Compound	Space group	Method	E_f [eV atom⁻¹]
SnGeSi2Se8	Pmmm	DFT (PBEsol)	-0.06
LiCaSn2	F-43m	DFT (PBEsol)	-0.32
hexagonal Pd2Ge	P6_3/mmc	DFT (PBEsol)	-0.44
cubic Cs4MgCo3F12	Im-3m	PBE+U	-2.78